Calculated properties

Task: estimate the B2GP-PLYP-D3(BJ)//ωB97X-D3(BJ) result for the gas-phase ion-pair formation e⁻ + Co(MeCp)(chd) → Co(MeCp)⁻ + chd⁺ + e⁻ (chd: 1,3-cyclohexadiene) (remark: not checked against measurements; the double hybrid and the other functionals disagree).
Answer: 0 K thermochemical threshold energy 10.91 eV

Q: What does DFT-HSE06 give for F substituting for O complexed with Ge substituting for Al in alpha-Al2O3 (space group R-3c, #167) (charge +1, spin 1/2, about C1 symmetry, nucleus: Ge with 5 O at 1.88 to 2.13 Å, part of the defect and with the most spin) (remark: this charge is never the stable one; the isotropic part lacks core polarization)?
A: The isotropic component of the germanium-73 hyperfine tensor is -1261 MHz and the anisotropic ⁷³Ge hyperfine coupling constant b (A∥ = a + 2b) is -12.3 MHz.

Q: What does DFT-r2SCAN give for a pair of oxygen and sulfur interstitials in tetragonal Cu-Al compound CuAl2 (space group I4/mcm, #140) (θ phase, 96-site supercell, O–S distance 4.47 Å, no common host neighbours, O coordinated by 4 Al and S by 4 Al) (remark: leaves out electrons at density maxima between the atoms)?
A: The Bader charge on O is -1.83 e and the Bader charge on S is -1.83 e.

Task: estimate the DFT-r2SCAN result for a Ga atom (bonded to 4 O; 3.65 Å from the defect) at an O vacancy holding one H (charge -1; as H on metal; the missing O was bonded to 1 In and 3 Zn; nearest metals Zn at 1.7 Å, Zn at 1.9 Å, Zn at 2.0 Å, In at 2.4 Å and Zn at 3.6 Å) in amorphous In-Ga-Zn oxide (In:Ga:Zn = 1:1:4) (remark: such values missed their lab check; a learned potential made the glass; it may ionize in a larger cell; metals trap two of the electrons, and in HSE06 such forms are almost never as stable as charge +1; includes a lasting rearrangement of the glass).
Answer: ⁷¹Ga QCC (C_Q) 9.1 MHz and asymmetry parameter of the nuclear quadrupole interaction 0.65

Q: What does HSE06 on r²SCAN+rVV10 geometries give for tetragonal (P42/nmc) HfO2 with Y on 6.25% of the cation sites and H on 3.12% of the anion sites (stress-free, one quasi-random Hf30Y2O62H2 cell) (remark: not checked against measurements)?
A: The highest occupied level relative to that of the polar Pca2_1 phase, aligned at the anions is 0.23 eV and the lowest unoccupied level relative to that of the polar Pca21 phase, aligned at the anions is 0.19 eV.

Q: What does DFT-r2SCAN give for Pt on Zn's site in wurtzite ZnO (space group P63mc) (net spin 2 μB at charge +2 and 1 μB at charge +1) (remark: the spin is unsure; this method missed its lab check)?
A: The ε(+2/+1) − Ev is 0.00 eV and the Ec − ε(+2/+1) is 1.26 eV.

Q: What does rev-vdW-DF2 give for the reaction Al(C2H5)(EtCp)* → Al(EtCp)* + C2H5* on Al-terminated NiAl(100) (remark: the saddle is mainly another motion than the bond's breaking)?
A: The TS Al···C distance (bond cleavage) is 3.46 Å, the TS imaginary mode frequency with a frozen slab (absolute value) is 40 1/cm, the transition-state net Bader charge of the adsorbate is -3.35 e and the zero-point vibrational energy correction to the forward reaction barrier is -0.04 eV.

Task: estimate the optB88-vdW//rev-vdW-DF2 result for (CH3)2NNH2 adsorbed on Cl-precovered Mo(110) with 8.0 Cl atoms per nm² (A = 1.12 nm²) (remark: the same calculation in rev-vdW-DF2 missed its lab check on clean surfaces; the layer rearranges into a higher form than its reference, and a lower one may exist).
Answer: adsorption energy, with more negative values meaning stronger binding -0.56 eV and change in E_ads with respect to the pristine surface (positive = less strongly bound) 1.24 eV

Q: What does LAK on r²SCAN geometries give for an O atom (bonded to 1 In and 3 Ga; 3.46 Å from the defect) at an O vacancy (charge 0; the missing O was bonded to 2 In and 2 Ga; nearest metals Ga at 1.0 Å, Ga at 2.2 Å, In at 2.2 Å, In at 2.8 Å and Ga at 3.2 Å) in indium gallium oxide (amorphous, 1 In per 5 Ga) (remark: such values missed their lab check; a learned potential made the glass)?
A: The ¹⁷O QCC (C_Q) is 3.57 MHz.

Q: What does BEEF-vdW on rev-vdW-DF2 geometries give for an ordered monolayer of the carboxylic acid C7H6O2 (R-COOH → RCOO* + ½ H2, R = phenyl) on clean Pd(111) single-crystal surface (3.81 molecules per square nanometre, with 2 in the computational cell) (remark: this kind of calculation missed its lab check; r2SCAN+rVV10's magnetism here may be an artefact; such changes were mostly too negative)?
A: The Φ_coated − Φ_uncoated is -1.23 eV.

Task: estimate the RPBE result for In diffusion along the coincident-site Ru(0001)/TiN(111) heterointerface (Ti-terminated TiN) (commensurate 16:13 interface supercell, rotated 13.9°, TiN strained 0.3%/0.3%) (remark: the same calculation in r2SCAN missed its lab check; an idealized interface).
Answer: migration barrier of the In_Ru–V_Ru complex in the [2-1-10] direction 2.30 eV and migration barrier of the In_Ru–V_Ru complex in the [01-10] direction 2.30 eV

Q: What does DFT-PBEsol give for a 4-atom Zn cluster on TiN(111) capped by 1 ML NH occupying the N sites of the following layer (no reaction with the surface) (remark: the same calculation in r2SCAN+rVV10 missed its lab check; an idealized termination)?
A: The heaped or upright minus flat-lying energy difference is -0.77 eV.

Q: What does r²SCAN ΔSCF on r²SCAN+rVV10 geometries give for a Cl atom (bonded to 3 Cu of the surface) of the adsorbed product of the step TaCl5 → TaCl4* + Cl* on uncovered (111) face of copper (at a coverage of 1.14/nm²) (remark: not checked against measurements; the product may have lower forms)?
A: The ΔEB(Cl 2p3/2) + Φ(adsorbate-free surface), relative to the average over 5 Cl bonded to Ta in gaseous TaCl5 is -2.83 eV, the initial-state part of the Cl 2p3/2 shift (relative to Cl bonded to Ta in gaseous TaCl5, a mean over 5 such atoms, after adding the adsorbate-free surface's work function) is -0.22 eV and the final-state (screening) part of the Cl 2p3/2 shift (relative to Cl bonded to Ta in gaseous TaCl5, a mean over 5 such atoms, after adding the adsorbate-free surface's work function) is -2.61 eV.

Q: What does LAK on r²SCAN geometries give for an O atom (bonded to 4 Zn; 2.98 Å from the defect) at an O vacancy holding one H (charge +1; as H on metal; the missing O was bonded to 2 In and 2 Zn; nearest metals Zn at 1.9 Å, Zn at 2.2 Å, In at 2.4 Å, In at 2.4 Å and Zn at 3.1 Å) in indium zinc oxide (amorphous, 1 In per 3 Zn) (remark: such values missed their lab check; a learned potential made the glass)?
A: The ¹⁷O QCC (C_Q) is 1.68 MHz.

Q: What does RPBE-D3//r²SCAN+rVV10 give for F2 adsorbed on bare GaAs(110) (coverage 0.74 per nm², reacted: split into F (on As) and F (on Ga), 1 F-F bond opened) (remark: the same calculation in r2SCAN+rVV10 missed its lab check)?
A: The reactive adsorption energy from the gas (negative if exothermic) is -5.76 eV.

Task: estimate the rev-vdW-DF2 on r²SCAN+rVV10 geometries result for the reaction Si-C + H2S → Si-SH + H-C of one molecule with one Si-C bond in non-crystalline SiOCN with 11 atom % H (represented by Si40O40N18C10H14) (for one 1.88 Å bond taken as typical, with C (coordinated to 2 H and 2 Si, at 106°, 106° and 129° to the bond) displaced from the attacked Si (coordinated to 2 O, 1 N and 1 C)) (remark: the same calculation in r2SCAN+rVV10 missed its lab check on reaction energies; the glass is a bond-switching model).
Answer: net reaction energy E_rxn (reference: molecule in vacuum and empty glass matrix, negative values favorable) 1.37 eV

Q: What does PBEsol on r²SCAN+rVV10 geometries give for perovskite BaZrO3 with 1 Bi and 1 K for Ba per 8 formula units (Pm-symmetry configuration, lowest in energy of those found, stress σ = 0, pseudocubic directions with c ≥ b ≥ a) (remark: not checked against measurements)?
A: The average Born effective charge of Ba along the a axis is 2.68 e, the avg. Ba Born effective charge (BEC, bb component) is 2.76 e, the mean barium Born dynamical charge along c is 2.76 e, the average Born effective charge of K along the a axis is 1.29 e, the avg. K Born effective charge (BEC, bb component) is 1.22 e and the mean potassium Born dynamical charge along c is 1.24 e.

Q: What does harmonic transition-state theory on RPBE//rev-vdW-DF2 give for the reaction SiCl3OC(CH3)(CHC(CH3)(O))* → SiCl2OC(CH3)(CHC(CH3)(O))* + Cl* on Co/Si-terminated CoSi2(110) (remark: a lower, chelated state may have been missed; DFT didn't follow the whole path; the reactant is unbound in this method, so this means little)?
A: The log10 of the forward rate coefficient in s⁻¹ at 200 °C is 4.3, the log10 of the forward rate coefficient in s⁻¹ at 300 °C is 5.7 and the log10 of the forward rate coefficient in s⁻¹ at 400 °C is 6.6.

Task: estimate the ωB97M-V/SMD//B3LYP-D4 result for the aqueous cleavage of the Si-N bond of Si(CH3)(NH2)2-NHSiH3 (a cluster model of SiCN) by F⁻ with NH4⁺ (3 further explicit waters, etchant at 1 mol/L, its parts already together, associative path) (remark: this method missed its lab check; probably overstates the barrier, as another protonated group would leave first; ωB97M-V's Si-N barriers are far below those from measured etch rates).
Answer: gas-phase electronic contribution to ΔG‡ at 25 °C 81.2 kJ mol⁻¹, solvation contribution to the Gibbs free energy of activation (implicit solvent, 25 °C) -14.7 kJ mol⁻¹, ZPE contribution to ΔG‡ at 25 °C -8.2 kJ mol⁻¹, ΔH‡_thermal (25 °C, excl. ZPE) -4.7 kJ mol⁻¹ and activation entropy term −TΔS‡ at 25 °C 11.4 kJ mol⁻¹

Task: estimate the DFT-r2SCAN result for the 11 O atoms (those within 4 Å of the defect) at an O vacancy (charge +2; the missing O was bonded to 1 In and 2 Ga; nearest metals In at 2.2 Å, Ga at 2.4 Å, Ga at 2.8 Å, Ga at 2.9 Å and Zn at 3.0 Å) in amorphous oxide with a metal composition of In:Ga:Zn = 1:3:2 (remark: not checked against measurements; a learned potential made the glass; without the cell's charged background, about 0.2 eV higher per unit of positive charge).
Answer: initial-state ⟨EB(defect) − EB(no defect)⟩ for the O 1s level of the same atoms 0.18 eV

Q: What does PBEsol ΔSCF on r²SCAN+rVV10 geometries give for a C atom (bonded to H, 2 C and Mg; C-C 1.42 Å, C-Mg 2.33 Å; one of 5 alike) of intact adsorbed MgCp2 on dried amorphous SiO2 surface with strained, exposed Si and a free OH density of 1.4 nm⁻² (at a coverage of 0.69/nm²) (remark: not checked against measurements; one small patch, and a learned potential made the glass; the surface is metastable, as it has a lower form; partly dissociated, with a bond stretched by over 18%; at best metastable, as a reacted form is lower)?
A: The shift in carbon 1s binding energy from that of carbon bonded to H, 2 C and Mg in gaseous bis(cyclopentadienyl)magnesium is 0.25 eV.

Task: estimate the ωB97X-D3(BJ) result for gaseous Ru(NH2)(hfac)(CO)2⁺ (doublet, cation of: amidodicarbonyl(hexafluoroacetylacetonato)ruthenium).
Answer: O-Ru-O bond angle 89 deg

Task: estimate the ωB97M-V/C-PCM//B3LYP-D4 with no outer waters result for the reaction [Au(C2H8N2)(H2O)2]³⁺ + C2H8N2 ⇌ [Au(C2H8N2)2]³⁺ + 2 H2O in aqueous solution (ligand, in any protonation state: ethylenediamine) (remark: the same calculation in ωB97M-V/SMD missed its lab check).
Answer: log10 of the stability constant at 25 °C 45.1

Task: estimate the RPBE on r²SCAN geometries result for interstitial Be in orthorhombic molybdenum carbide (Mo2C) (space group Pbcn, #60) (remark: not checked against measurements).
Answer: heat of solution of Be from bulk beryllium 1.69 eV